Formula	Space group	Case	Method	Remark	Result
rhombohedral Pb2Cd3Se4Te	R3m	-	GGA-PBEsol	doubtful: the gap is so narrow that the bands may be inverted	hole eff. mass (directional harmonic avg.) 0.281 m0
monoclinic BiNa6K6P3	Cm	-	r²SCAN	-	hole eff. mass (directional harmonic avg.) 0.451 m0
rhombohedral TaAuBr6	R-3	under 2 GPa pressure	GLLB-SC	doubtful	hole eff. mass (directional harmonic avg.) 0.718 m0
monoclinic ordered WS1.5Se0.5	Cm	+2.4% biaxial strain parallel to (100), zero out-of-plane strain	r²SCAN+rVV10	-	hole eff. mass (directional harmonic avg.) 0.631 m0
trigonal CdB2C8N8	P-3m1	-	LDA	doubtful	hole eff. mass (directional harmonic avg.) 8.146 m0
rhombohedral AuNa3S2	R32	-	SG4	-	hole eff. mass (directional harmonic avg.) 1.617 m0
cubic As4GeS8	F-43m	under 4.5 GPa pressure	LAK	-	hole eff. mass (directional harmonic avg.) 0.634 m0; median optical transition energy 4.110 eV
Hf2SnS2Se4	P3m1	-	OFR2	-	hole eff. mass (directional harmonic avg.) 0.285 m0